Q: What does r²SCAN give for CsAgBr₂ (space group R3̄m) (remark: doubtful)?
A: The directionally averaged hole effective mass (harmonic mean) is 1.148 m_e.

Task: estimate the HSE result for MgZrCo (space group Cmcm) (at 6 GPa).
Answer: atomic volume 17 A^3/atom

Task: estimate the OFR2 result for CoPt₃ (space group R3̄m) (remark: doubtful: it includes the strain energy of another functional's geometry).
Answer: E_form 0.0 eV/atom

Q: What does r²SCAN give for rock-salt magnesium selenide (space group Fm3̄m)?
A: The shear sound speed (polycrystalline) is 3.342 km/s and the Θ_D (elastic) is 402.8 K.

Task: estimate the PET-MAD-S 1.6 (machine-learned potential) result for Y₂PTe (space group R3̄m).
Answer: atomic volume 26 A^3/atom

Task: estimate the DSH result for CaH₄O₂Br₂ (space group C2/m).
Answer: computed min. direct gap 8.488 eV

Q: What does GGA-PBEsol give for HgBeZnTe₃ (space group P3m1)?
A: The single-crystal elastic constant C13 is 31.54 GPa, the single-crystal elastic constant C33 is 98.90 GPa, the single-crystal elastic constant C44 is 20.62 GPa, the polycrystalline Poisson's ratio ν (Hill average) is 0.303, the v_L (polycrystal) is 3.471 km/s and the shear sound speed (polycrystalline) is 1.844 km/s.

Task: estimate the MACE-MPA-0+D3(BJ) (machine-learned potential) result for Ba₂CuAgCd₂S₅ (space group Cm) (+1.5% equibiaxial strain in (001)).
Answer: E_strain 2.646 meV atom⁻¹ and average in-plane stress (σ_xx + σ_yy)/2 (tensile > 0) 1.194 GPa

Task: estimate the PET-OMat-S (machine-learned potential) result for CaAu₃Si (space group I4mm).
Answer: E_form -0.5 eV/atom

Q: What does BEEF-vdW give for orthorhombic SrCuO₂?
A: The atomic volume is 14 A^3/atom.

Q: What does GGA-PBEsol give for Cu2SnTe3 (space group Imm2)?
A: The atomic volume is 28 A^3/atom.

Q: What does PET-OMat-S (machine-learned potential) give for Ca₄BiTe₂Br (space group I4/mmm)?
A: The G_Hill is 19.96 GPa, the Young's modulus (Voigt–Reuss–Hill average) is 49.47 GPa, the single-crystal elastic constant C11 is 76.10 GPa, the single-crystal elastic constant C12 is 13.01 GPa, the single-crystal elastic constant C13 is 13.52 GPa and the single-crystal elastic constant C33 is 55.05 GPa.

Task: estimate the TASK result for RbC2N2Br (space group C2/m) (on the lattice of KC2N2Br).
Answer: computed min. direct gap 6.667 eV

Task: estimate the r²SCAN+D3(BJ) result for BaVAsO₆ (space group P312).
Answer: computed min. direct gap 1.767 eV

Q: What does PET-MAD-S 1.6 (machine-learned potential) give for Ta₄W₂Mo₃ (space group P3̄m1)?
A: The G_Hill is 74.59 GPa, the Young's modulus (Voigt–Reuss–Hill average) is 196.3 GPa, the single-crystal elastic constant C11 is 278.3 GPa, the single-crystal elastic constant C12 is 128.7 GPa, the single-crystal elastic constant C13 is 127.8 GPa and the single-crystal elastic constant C33 is 276.1 GPa.

Task: estimate the r²SCAN result for SnGeS4 (space group I-4) (+3% biaxial strain in the (100) plane).
Answer: atomic volume 28 A^3/atom